DFT results

crystal & space group & case & method & remark & isotropic ⁶⁹Ga hyperfine coupling a [MHz] & axial ⁶⁹Ga hyperfine coupling b (A∥ = a + 2b) [MHz] \\
\hline
beta-gallium oxide & C2/m & Ga vacancy (V$_{\mathrm{Ga}}$), charge -1, spin 1, on the Ga site with 4 O at a mean 1.84 Å, about C2h symmetry, nucleus: Ga with 4 O at 1.82 to 1.88 Å, 3.24 Å from the atom with the most spin, mean of 4 alike & PBEsol on HSE06 geometries & the isotropic part lacks core polarization & -2.39 & 0.19 \\
wurtzite GaN & P63mc & Mg on Ga's site next to a vacancy of N, charge +1, spin 1/2, about Cs symmetry, nucleus: Ga with 4 N at 1.93 to 2.00 Å, 5.29 Å from the atom with the most spin, mean of 2 alike & PBEsol on HSE06 geometries & this charge is never the stable one; rough, as it's sensitive to the k-mesh; the isotropic part lacks core polarization & 23.5 & 1.68 \\
InGaZnO4 & P2/m & Si on Ga's site next to interstitial F, Ga and Zn ordered in rows, charge +1, spin 1/2, about C1 symmetry, nucleus: Ga with 5 O at 1.87 to 2.13 Å, 3.58 Å from the atom with the most spin & HSE06 & a lower, rearranged state exists; the isotropic part lacks core polarization & -29.5 & 3.23 \\